NaCl-type GaN was studied in r2SCAN+D3(BJ) (remark: doubtful: it includes the strain energy of another functional's geometry), where its ΔE relative to the WZ phase equals 387.6 meV/atom.